Calculations on Co4Fe3Si in P4/mmm with DFT (r2SCAN) yield an E_f of -0.30 eV per atom. With DFT (r2SCAN), we obtain for AlSbO4 in Cmmm an incompressibility of 226 GPa.